Simulation summary

PET-OMat-S+D3(BJ) (machine-learned potential) run on Cs2HgNa2Sb2 (R-3m, #166) finished: volume = 43.6 Å³ per atom